Simulation summary

Zr3Pd4Bi4 [#121], conduction-band electrons / HSE06+SOC / S at carrier concentration 1e+18 cm⁻³ and T = 900 K: -174 μV K⁻¹ / S at carrier concentration 1e+19 cm⁻³ and T = 900 K: -330 μV K⁻¹ / S at carrier concentration 1e+20 cm⁻³ and T = 900 K: -235 μV K⁻¹ / S at carrier concentration 1e+21 cm⁻³ and T = 900 K: -121 μV K⁻¹
Zn3In2S6 [P3m1], holes / HSE06+SOC / S at carrier concentration 1e+18 cm⁻³ and T = 900 K: 235 μV K⁻¹ / S at carrier concentration 1e+19 cm⁻³ and T = 900 K: 426 μV K⁻¹ / S at carrier concentration 1e+20 cm⁻³ and T = 900 K: 236 μV K⁻¹ / S at carrier concentration 1e+21 cm⁻³ and T = 900 K: 52 μV K⁻¹
ScNbPt2Sn2 [Pmn21], holes / HSE06+SOC / S at carrier concentration 1e+18 cm⁻³ and T = 900 K: 276 μV K⁻¹ / S at carrier concentration 1e+19 cm⁻³ and T = 900 K: 444 μV K⁻¹ / S at carrier concentration 1e+20 cm⁻³ and T = 900 K: 259 μV K⁻¹ / S at carrier concentration 1e+21 cm⁻³ and T = 900 K: 96 μV K⁻¹
In4S3 [Pnnm], electrons / r²SCAN+SOC (remark: The undoped crystal's own electrons and holes change the coefficient by 10 μV/K or more up to 10¹⁸ per cm³ at 900 K, and the second set's often at heavier doping and lower temperature too. Those values hang on the gap, and on giving electrons and holes the same relaxation time. r2SCAN usually makes a gap too narrow. HSE06 gives these bands a gap of 1.03 eV) / S at carrier concentration 1e+18 cm⁻³ and T = 900 K: -458 μV K⁻¹ / S at carrier concentration 1e+19 cm⁻³ and T = 900 K: -311 μV K⁻¹ / S at carrier concentration 1e+20 cm⁻³ and T = 900 K: -163 μV K⁻¹